ordered GeZr₀.₅Ti₀.₅O₄ (space group No. 35), constrained to the Hf₂ZrTiO₈ lattice
functional: HSE
calculated band gap: 3.3 eV

Mo₂PtCu (space group No. 25)
functional: HSE
calculated band gap: 0.0 eV

β-GaS
functional: r2SCAN+D3(BJ)
calculated band gap: 1.9 eV
expt.: band gap 2.5 eV

InGeS₃ (space group No. 12), -3% (001) biaxial strain, out-of-plane dimension fixed
functional: HSE06+D3(BJ)
calculated band gap: 1.8 eV

HfNbAg (space group No. 129)
functional: optB88-vdW
calculated band gap: 0.0 eV

CdScAsSe (space group R3m)
functional: DD-PBE0
calculated band gap: 2.4 eV

SrCa₄CdTe₆ (space group No. 12)
functional: LDA
calculated band gap: 1.2 eV

TaRuIrCo (space group No. 47)
functional: HSE
calculated band gap: 0.0 eV

MgS (space group Pmmn)
functional: LDA
calculated band gap: 3.2 eV

TaV₂C (space group No. 194)
functional: HSE
calculated band gap: 0.0 eV

Cd₄MgZnSe₅Te (space group No. 8), -1% isotropic strain within the (001) plane
functional: r²SCAN
calculated band gap: 1.2 eV

In3Ga3N2P2As2 (space group P1)
functional: r²SCAN
calculated band gap: 0.0 eV

BaMgB2O5 (space group C2), -1% biaxial strain in the (100) plane
functional: HSE
calculated band gap: 6.1 eV

PtNi (space group No. 166), constrained to the CuNi lattice
functional: HISS
calculated band gap: 0.0 eV
expt.: unstrained Pt0.5Ni0.5 (alloy, disordered fcc, Fm-3m): band gap 0 eV (a metal, no gap)

LuTaC₂ (space group No. 166)
functional: HSE
calculated band gap: 0.0 eV

MgZn₂S₃ (space group No. 156)
functional: HSE
calculated band gap: 3.6 eV

Mg5CdS3Se3 (space group Pmm2)
functional: HISS
calculated band gap: 2.4 eV

K2BaMo2O8 (space group R-3m), -2% uniaxial strain along [1-100]
functional: BEEF-vdW
calculated band gap: 4.5 eV

ordered AlP₀.₈As₀.₂ (space group No. 119)
functional: WC
calculated band gap: 1.4 eV

Ba₂Er₂O₅ (space group No. 12), +1.5% isotropic strain within the (010) plane
functional: HSE
calculated band gap: 4.6 eV

Sr3PbO4 (space group Pm-3m)
functional: HSE
calculated band gap: 2.2 eV

Ba₂As (space group No. 225)
functional: HISS+SOC
calculated band gap: 0.0 eV

ordered In₀.₅Al₀.₅P₀.₇₅Sb₀.₂₅ (space group No. 25)
functional: HSE
calculated band gap: 1.0 eV

Cs₂AgCl₇ (space group No. 139)
functional: r2SCAN+D4
calculated band gap: 1.1 eV